Simulation summary

* Mg2GeBi in No. 160: r2SCAN+rVV10 average QTAIM atomic volume of Mg 7.2 Å3, average QTAIM atomic volume of Ge 38.0 Å3, average QTAIM atomic volume of Bi 44.6 Å3
* Ca2SiO4 in C2: r2SCAN average QTAIM atomic volume of Ca 12.3 Å3, average QTAIM atomic volume of Si 2.8 Å3, average QTAIM atomic volume of O 15.9 Å3
* Sc2InAl in P4/mmm: r2SCAN average QTAIM atomic volume of Sc 13.3 Å3, average QTAIM atomic volume of In 29.5 Å3, average QTAIM atomic volume of Al 27.0 Å3
* V5NiPd4 in No. 123: r2SCAN average QTAIM atomic volume of V 10.7 Å3, average QTAIM atomic volume of Ni 14.3 Å3, average QTAIM atomic volume of Pd 17.4 Å3
* YScGe in No. 189: r2SCAN average QTAIM atomic volume of Y 18.5 Å3, average QTAIM atomic volume of Sc 14.7 Å3, average QTAIM atomic volume of Ge 36.1 Å3
* Sr3ScTi2O9 in No. 164: r2SCAN average QTAIM atomic volume of Sr 16.2 Å3, average QTAIM atomic volume of Sc 7.8 Å3, average QTAIM atomic volume of Ti 6.6 Å3, average QTAIM atomic volume of O 13.2 Å3
* Nb3MoRu2 in No. 65: r2SCAN average QTAIM atomic volume of Nb 13.7 Å3, average QTAIM atomic volume of Mo 17.2 Å3, average QTAIM atomic volume of Ru 18.9 Å3
* C10H6N2O4Se2 in No. 14: r2SCAN+rVV10 average QTAIM atomic volume of C 8.2 Å3, average QTAIM atomic volume of H 6.6 Å3, average QTAIM atomic volume of O 18.6 Å3, average QTAIM atomic volume of N 11.3 Å3, average QTAIM atomic volume of Se 27.7 Å3
* V3Mn in No. 166: r2SCAN average QTAIM atomic volume of V 12.1 Å3, average QTAIM atomic volume of Mn 15.5 Å3
* PuAs (plutonium arsenide) in No. 221: r2SCAN average QTAIM atomic volume of Pu 21.1 Å3, average QTAIM atomic volume of As 24.7 Å3
* Sn4GeTe4Se in R3m: r2SCAN+rVV10 average QTAIM atomic volume of Sn 25.6 Å3, average QTAIM atomic volume of Ge 21.1 Å3, average QTAIM atomic volume of Te 36.7 Å3, average QTAIM atomic volume of Se 29.7 Å3
* Ba2ScInO6 in No. 225: r2SCAN average QTAIM atomic volume of Ba 22.9 Å3, average QTAIM atomic volume of Sc 8.0 Å3, average QTAIM atomic volume of In 10.8 Å3, average QTAIM atomic volume of O 14.0 Å3
* Ba3SrMg in No. 221: r2SCAN average QTAIM atomic volume of Ba 47.2 Å3, average QTAIM atomic volume of Sr 56.1 Å3, average QTAIM atomic volume of Mg 70.4 Å3
* TaRh4In3 in P4/mmm: r2SCAN average QTAIM atomic volume of Ta 13.4 Å3, average QTAIM atomic volume of Rh 18.0 Å3, average QTAIM atomic volume of In 15.1 Å3
* C6H16FeN2O6P2 in No. 2: r2SCAN+rVV10 average QTAIM atomic volume of N 14.3 Å3, average QTAIM atomic volume of H 5.1 Å3, average QTAIM atomic volume of Fe 13.9 Å3, average QTAIM atomic volume of C 9.8 Å3, average QTAIM atomic volume of P 11.6 Å3, average QTAIM atomic volume of O 15.6 Å3
* KCaBeF5 in C2/c: r2SCAN average QTAIM atomic volume of K 20.4 Å3, average QTAIM atomic volume of Ca 11.8 Å3, average QTAIM atomic volume of Be 1.3 Å3, average QTAIM atomic volume of F 17.3 Å3
* C13H17N5OS2Zn in No. 2: r2SCAN+rVV10 average QTAIM atomic volume of Zn 10.4 Å3, average QTAIM atomic volume of C 9.4 Å3, average QTAIM atomic volume of O 15.7 Å3, average QTAIM atomic volume of N 15.8 Å3, average QTAIM atomic volume of H 6.0 Å3, average QTAIM atomic volume of S 31.7 Å3
* BiNiIn2S6 in No. 11: r2SCAN+rVV10 average QTAIM atomic volume of Bi 22.7 Å3, average QTAIM atomic volume of Ni 12.0 Å3, average QTAIM atomic volume of In 15.1 Å3, average QTAIM atomic volume of S 27.2 Å3
* RbMgAsCl6 in No. 149: r2SCAN+rVV10 average QTAIM atomic volume of Rb 28.6 Å3, average QTAIM atomic volume of Mg 5.5 Å3, average QTAIM atomic volume of As 14.0 Å3, average QTAIM atomic volume of Cl 32.3 Å3
* SrAgSi2 in No. 63: r2SCAN average QTAIM atomic volume of Sr 18.5 Å3, average QTAIM atomic volume of Ag 20.7 Å3, average QTAIM atomic volume of Si 22.8 Å3
* CaCuP2O7 in No. 14: r2SCAN average QTAIM atomic volume of Ca 12.3 Å3, average QTAIM atomic volume of Cu 9.9 Å3, average QTAIM atomic volume of P 2.7 Å3, average QTAIM atomic volume of O 14.5 Å3
* Ca4CuAu3 in No. 25: r2SCAN average QTAIM atomic volume of Ca 15.1 Å3, average QTAIM atomic volume of Cu 29.6 Å3, average QTAIM atomic volume of Au 36.4 Å3
* Sr7Sb3O2 in No. 139: r2SCAN+rVV10 average QTAIM atomic volume of Sr 20.4 Å3, average QTAIM atomic volume of Sb 55.9 Å3, average QTAIM atomic volume of O 16.8 Å3
* Mg3Hf2Zr2 in Cmmm: r2SCAN average QTAIM atomic volume of Mg 20.6 Å3, average QTAIM atomic volume of Hf 25.0 Å3, average QTAIM atomic volume of Zr 24.7 Å3
* GdMg2 in Fd-3m: r2SCAN average QTAIM atomic volume of Gd 28.5 Å3, average QTAIM atomic volume of Mg 25.5 Å3
* InAsTe3 in No. 11: r2SCAN+rVV10 average QTAIM atomic volume of In 19.7 Å3, average QTAIM atomic volume of As 21.1 Å3, average QTAIM atomic volume of Te 36.5 Å3
* Pd9AuZn2 in No. 123: r2SCAN average QTAIM atomic volume of Pd 15.4 Å3, average QTAIM atomic volume of Au 17.1 Å3, average QTAIM atomic volume of Zn 11.1 Å3
* CeUO5 in No. 15: r2SCAN average QTAIM atomic volume of Ce 16.1 Å3, average QTAIM atomic volume of U 14.5 Å3, average QTAIM atomic volume of O 16.4 Å3
* Ti2MnAl in No. 123: r2SCAN average QTAIM atomic volume of Ti 11.0 Å3, average QTAIM atomic volume of Mn 17.1 Å3, average QTAIM atomic volume of Al 18.9 Å3
* C28H46Ni in P-1: r2SCAN+rVV10 average QTAIM atomic volume of Ni 11.7 Å3, average QTAIM atomic volume of C 9.1 Å3, average QTAIM atomic volume of H 7.0 Å3
* BiFe2PaO8 in No. 119: r2SCAN+U average QTAIM atomic volume of Bi 12.7 Å3, average QTAIM atomic volume of Fe 9.9 Å3, average QTAIM atomic volume of Pa 14.7 Å3, average QTAIM atomic volume of O 13.9 Å3
* K3CuF6 in P-1: r2SCAN average QTAIM atomic volume of K 19.5 Å3, average QTAIM atomic volume of Cu 7.0 Å3, average QTAIM atomic volume of F 15.7 Å3